DFT results

When an O atom (bonded to 2 Ga and 1 Zn; 2.84 Å from the defect) at an O vacancy holding two H (charge +2; as one H on metal and a hydroxyl; the missing O was bonded to 2 In, 1 Ga and 1 Zn; nearest metals Ga at 1.9 Å, In at 2.2 Å, In at 2.6 Å, Zn at 2.6 Å and Zn at 3.5 Å) in InGaZnO$_4$ (amorphous, low density, 4.75 g/cm³) is calculated with LAK on r2SCAN geometries (remark: such values missed their lab check; a learned potential made the glass), the quadrupole coupling C_Q of ¹⁷O is 4.70 MHz.